Computed values

crystal & symmetry & case & method & remark & result \\
\hline
InGaZnO4 (IGZO) & P2/m, no. 10 & substitutional N on the O site, with its cations ordered, on the O site with 2 Ga + 2 Zn neighbours at a mean 1.99 Å, net spin 2 μB at charge +1 and 1 μB at charge 0, in a metastable form at charge 0 & HSE06 hybrid DFT & one charge is never the lowest (negative U); such barriers missed their lab check, and real ones can be far lower & classical electron capture barrier at charge +1 from the configuration coordinate diagram 0.46 eV; Marcus barrier for conduction-band electron capture by the +1 charge state 0.65 eV; non-radiative hole-capture barrier by Marcus theory, starting from charge state 0 0.00 eV \\
hexagonal lanthanum oxide & P-3m1, no. 164 & substitutional Zn on the La site, net spin 1 μB at charge -2 and 0 μB at charge -3 & r2SCAN meta-GGA & one charge is never the lowest (negative U); the carrier changes its orbital on the way; the host also self-traps holes; such barriers missed their lab check, and real ones can be far lower & classical barrier for hole capture at charge state -3 (configuration-coordinate diagram) 1.39 eV; non-radiative hole-capture barrier by Marcus theory, starting from charge state -3 1.12 eV \\
monoclinic hafnium oxide & P2_1/c, no. 14 & H interstitial paired with the N interstitial, net spin 0 μB at charge 0 and 1 μB at charge -1 & HISS & a lower electronic state was found; one charge is never the lowest (negative U); the host also self-traps holes; such barriers missed their lab check, and real ones can be far lower & classical barrier for hole capture at charge state -1 (configuration-coordinate diagram) 0.28 eV \\
beta-Ga2O3 & C2/m & Tc on Ga's site, on the Ga site with 4 O neighbours at a mean 1.84 Å, net spin 1 μB at charge +3 and 2 μB at charge +2, in a metastable form at charge +2 & DD-r²SCAN & the host also self-traps holes; such barriers missed their lab check, and real ones can be far lower & classical barrier for hole capture at charge state +2 (configuration-coordinate diagram) 0.03 eV; non-radiative hole-capture barrier by Marcus theory, starting from charge state +2 0.02 eV \\
low quartz (silica) & - & substitutional P on the Si site paired with a vacancy on the O sublattice, net spin 1 μB at charge 0 and 0 μB at charge -1, in a metastable form at charge -1 & HISS & such barriers missed their lab check, and real ones can be far lower & classical electron capture barrier at charge 0 from the configuration coordinate diagram 0.02 eV; Marcus barrier for conduction-band electron capture by the 0 charge state 0.03 eV \\
3C-SiC & F-43m & vacancy of Si, net spin 0 μB at charge 0 and 1 μB at charge -1, in a metastable form at charge -1 & HISS & the spin is unsure; may be a broken-symmetry spin state; such barriers missed their lab check, and real ones can be far lower & classical electron capture barrier at charge 0 from the configuration coordinate diagram 0.21 eV; Marcus barrier for conduction-band electron capture by the 0 charge state 0.06 eV; classical barrier for hole capture at charge state -1 (configuration-coordinate diagram) 1.86 eV; non-radiative hole-capture barrier by Marcus theory, starting from charge state -1 2.06 eV \\
wurtzite gallium nitride & P6_3mc, no. 186 & substitutional Na on the Ga site, net spin 3 μB at charge +1 and 2 μB at charge 0 & r2SCAN meta-GGA & the spin is unsure; such barriers missed their lab check, and real ones can be far lower & classical barrier for hole capture at charge state 0 (configuration-coordinate diagram) 0.03 eV; non-radiative hole-capture barrier by Marcus theory, starting from charge state 0 0.03 eV \\
diamond cubic silicon & Fd-3m, no. 227 & Bi–vacancy pair, net spin 1 μB at charge 0 and 2 μB at charge -1 & HISS & the spin is unsure; may be a broken-symmetry spin state; from an extrapolated curve; such barriers missed their lab check, and real ones can be far lower & classical barrier for hole capture at charge state -1 (configuration-coordinate diagram) 2.10 eV \\
β-silicon nitride & P6_3/m, no. 176 & H interstitial paired with the O interstitial, net spin 1 μB at charge -2 and 0 μB at charge -3, in a metastable form at charge -3 & DD-r²SCAN & one charge is never the lowest (negative U); the pair isn't bound at some charges; such barriers missed their lab check, and real ones can be far lower & classical electron capture barrier at charge -2 from the configuration coordinate diagram 0.24 eV; Marcus barrier for conduction-band electron capture by the -2 charge state 0.22 eV \\
alpha-Al2O3 & R-3c & vacancy of Al, net spin 3 μB at charge 0 and 2 μB at charge -1 & DD-r²SCAN & the spin is unsure; the carrier changes its orbital on the way; from an extrapolated curve; such barriers missed their lab check, and real ones can be far lower & classical barrier for hole capture at charge state -1 (configuration-coordinate diagram) 0.21 eV \\
zinc-blende boron arsenide & - & vacancy on the B sublattice, net spin 1 μB at charge -2 and 0 μB at charge -3 & HSE06 hybrid DFT & the carrier changes its orbital on the way; such barriers missed their lab check, and real ones can be far lower & classical electron capture barrier at charge -2 from the configuration coordinate diagram 0.05 eV; Marcus barrier for conduction-band electron capture by the -2 charge state 0.05 eV \\
monoclinic zirconia & - & substitutional Os on the Zr site, net spin 2 μB at charge 0 and 1 μB at charge -1 & HSE06 hybrid DFT & the host also self-traps holes; from an extrapolated curve; such barriers missed their lab check, and real ones can be far lower & classical barrier for hole capture at charge state -1 (configuration-coordinate diagram) 2.39 eV \\